Calculations on the (103) facet of Ba2Mn2OSe2F2 (space group I4/mmm) (Se-terminated, with F beneath, from the bulk band edges) with r2SCAN meta-GGA yield an IP of 3.71 eV.
Calculations on the (10-2) surface of BaFe2(SeO3)4 (space group P2/c) (ending in half a plane of Fe over Se) with r2SCAN+U yield a surface formation energy of 0.42 J/m².
Calculations on a nearest-neighbor Y_{Hf}–N_{O} pair in HfO2 (hafnium(IV) oxide) (space group Pca21) with HSE06 hybrid DFT (remark: N_O–Y_Hf(+4) has rearranged away from the named sites; N_O–Y_Hf(+4) may not be converged) yield a μ_spin(q = +4) of 0 μ_B.
Calculations on a nearest-neighbor Te_{Si}–Te_{Si} pair in elemental silicon-I with HSE06 hybrid DFT (remark: shallow levels aren't counted) yield a highest stable q of 2 e and a most negative stable charge state of 0 e.
Calculations on MnP2O6 (manganese(II) metaphosphate) (space group C2/c) with r2SCAN+U yield a calculated minimum direct energy gap of 4.48 eV.
Calculations on Sb vacancy in BiSb7Te12 (space group C2/m) (site 8j at 0.15 0.38 0.19) with r2SCAN+rVV10 with HSE06 band edges yield an acceptor ionization energy (0/1−) of 0.00 eV, a (0/1−) thermodynamic transition level below the conduction band edge of 0.48 eV, a (1−/2−) thermodynamic transition level above the valence band edge of 0.00 eV, a (1−/2−) thermodynamic transition level below the conduction band edge of 0.48 eV, a (2−/3−) thermodynamic transition level above the valence band edge of 0.01 eV and a (2−/3−) thermodynamic transition level below the conduction band edge of 0.47 eV.
Calculations on the Sb_{Te} defect in marcasite iron ditelluride (under the most favorable growth conditions for the defect) with r2SCAN with HSE06 band edges yield an energy of formation for net charge 0 with the electron chemical potential at the VBM of 0.96 eV and an energy of formation for net charge -1 with the electron chemical potential at the VBM of 0.97 eV.
With r2SCAN with HSE06 band edges, we obtain for the V_{O} defect in SrY2O4 (strontium yttrate) (space group Fd-3m) (under the most favorable growth conditions for the defect) (remark: further charges may be stable) a formation energy for EF in the middle of the band gap of -0.53 eV.
With r2SCAN meta-GGA, we obtain for the (10-11) facet of Sc4PdPt2 (space group R-3m) (Sc-terminated, with Pt, Sc and Pd beneath) a surface formation energy of 1.49 J/m².
With HSE06 hybrid DFT, we obtain for a nearest-neighbor S_{As}–N_{As} pair in zinc-blende gallium monoarsenide (remark: the host may rearrange around N_As–S_As(-1); shallow levels aren't counted) a most negative stable charge state of -1 e.
With HSE06 hybrid DFT, we obtain for the (001) surface of K3HSe2O8 (space group C2/c) (ending in half a plane of K over K and 2 O, from the bulk band edges) an IP of 7.11 eV.
Calculations on the (010) facet of SrSi7N10 (space group Pc) (N-terminated, with Sr, 2 Si and 2 N beneath) with r2SCAN meta-GGA yield a surface relaxation Δz of the outer N atoms (relative to the slab center, outward positive) of -0.02 Å.